{"formula": "the gas-phase protolysis CoCp(CO)2 + N2H4 → Co(NH2NH)(CO)2 + CpH", "xc": "ωB97M-V//ωB97X-D3(BJ)", "remark": "this method missed its lab check on transition metals' reaction enthalpies", "reaction enthalpy at 298 K [kJ/mol]": 111.9, "Gibbs energy of reaction at 100 °C and 1 bar [kJ/mol]": 108.3, "Gibbs energy of reaction at 200 °C and 1 bar [kJ/mol]": 107.1, "Gibbs energy of reaction at 300 °C and 1 bar [kJ/mol]": 105.8, "Gibbs energy of reaction at 400 °C and 1 bar [kJ/mol]": 104.5}
{"formula": "gas-phase abstraction Ni(dmap)2 + OH → Ni(CH3N(CH3)CHCH(CH3)O)(dmap) + H2O", "case": "dmap: 1-dimethylamino-2-propoxide", "xc": "PW6B95-D3(BJ)//ωB97X-D3(BJ) (ωB97X-V for some structures)", "remark": "the same calculation in ωB97M-V missed its lab check on transition metals' reaction enthalpies; spin-contaminated", "reaction enthalpy at 298 K [kJ/mol]": -114.2}
{"formula": "formation of Zn(SiCl2CH3)(CH3) from Zn(CH3)2 and SiCl2 via gas-phase insertion", "xc": "r2SCAN-D4//ωB97X-D3(BJ)", "reaction enthalpy at 298 K [kJ/mol]": -197.6}
{"formula": "gas-phase ligand-exchange reaction MoF6 + Al(CH3)2Cl → MoClF5 + Al(CH3)2F", "xc": "PW6B95-D3(BJ)//ωB97X-D3(BJ)", "remark": "not checked against measurements", "reaction enthalpy at 298 K [kJ/mol]": 0.1}
{"formula": "gas-phase reaction MoOBr → MoO + Br", "xc": "r2SCAN-D4//PBE0-D3(BJ)", "remark": "not checked against measurements", "reaction enthalpy at 298 K [kJ/mol]": 403.2}
{"formula": "Al(CH2)(CH3)Cl + H2O abstraction channel of the gas-phase Al(CH3)2Cl + OH reaction", "xc": "ωB97M-V//ωB97X-D3(BJ)", "reaction enthalpy at 298 K [kJ/mol]": -75.7, "Gibbs energy of reaction at 100 °C and 1 bar [kJ/mol]": -77.8, "Gibbs energy of reaction at 200 °C and 1 bar [kJ/mol]": -78.9, "Gibbs energy of reaction at 300 °C and 1 bar [kJ/mol]": -80.0, "Gibbs energy of reaction at 400 °C and 1 bar [kJ/mol]": -81.2}
{"formula": "gas-phase reaction Ta(NtBu)H(NEt2)2 → Ta(NtBu)(NEt2) + HNEt2", "xc": "r2SCAN-D4//PBE0-D3(BJ)", "remark": "not checked against measurements", "reaction enthalpy at 298 K [kJ/mol]": 341.9}
{"formula": "BCl3 + HCOOH → BCl2OCHO + HCl (gas-phase protonolysis)", "xc": "ωB97M-V//ωB97X-D3(BJ)", "reaction enthalpy at 298 K [kJ/mol]": -15.5, "Gibbs energy of reaction at 100 °C and 1 bar [kJ/mol]": -13.4, "Gibbs energy of reaction at 200 °C and 1 bar [kJ/mol]": -12.5, "Gibbs energy of reaction at 300 °C and 1 bar [kJ/mol]": -11.8, "Gibbs energy of reaction at 400 °C and 1 bar [kJ/mol]": -11.0}